Calculated properties

compound & symmetry & method & O-site bond distance averaged over the first neighbor shell [Å] \\
\hline
As4SeO & Pc & rev-vdW-DF2 & 1.725 \\